First-principles data

Mg5HgS6 in P3m1
functional: PET-OMat-S (machine-learned potential)
remark: without LO-TO splitting
highest-frequency Γ mode without LO–TO splitting: 381 cm-1

GdRhIn4 in Pmma
functional: PBE+U
net magnetization: 0.0 μB/atom

27R-silicon carbide in R3m, -1% uniaxial strain along [1-100]
functional: DFT-LDA
direction-averaged hole mass m_h (harmonic mean): 0.719 m_0
experiment: unstrained SiC (4H, P63mc): hole mass = 1 m_e (density-of-states)

Sc2InAl2N5 in R-3m, -3.6% biaxial strain in the (11-20) plane
functional: DFT (PBE)
c-axis lattice parameter: 36.73 Å
D_calc: 5.429 g/cc
average nearest-neighbor distance: 2.080 Å
shortest Sc–neighbor distance in the first coordination shell: 2.160 Å
maximum distance from Sc to its first-shell neighbors: 2.206 Å
strain along the (11-20) plane normal: 2.101 %